Simulation summary

Calculations on the Σ3 (11-1)/(-1-15)[1-10] asymmetric tilt grain boundary in rock-salt MgO with r2SCAN (remark: from thin grains and few k-points, so it can be tenths of an eV off; the two grains' band edges are offset, which narrows the gap) yield a highest occupied level minus bulk valence band maximum of 0.20 eV and a lowest empty level relative to the bottom of the bulk conduction band of -1.50 eV. Calculations on the Σ15 (5-12)[11-2] symmetric tilt grain boundary in diamond-cubic C with r2SCAN (remark: from thin grains and few k-points, so it can be tenths of an eV off; a lower structure may exist) yield a highest occupied level minus bulk valence band maximum of -0.26 eV and a lowest empty level relative to the bottom of the bulk conduction band of -0.18 eV. Calculations on the Σ3 (112)[1-10] symmetric tilt grain boundary in diamond-cubic Si with PBEsol (remark: from thin grains and few k-points, so it can be tenths of an eV off; a lower structure may exist; the cell has a built-in field) yield a highest occupied level minus bulk valence band maximum of -0.17 eV and a lowest empty level relative to the bottom of the bulk conduction band of 0.16 eV. With r2SCAN, we obtain for the (-221)-oriented twin boundary within monoclinic HfO2 (remark: from thin grains and few k-points, so it can be tenths of an eV off; may depend on the cell's size) a highest occupied level minus bulk valence band maximum of -0.11 eV and a lowest empty level relative to the bottom of the bulk conduction band of 0.07 eV.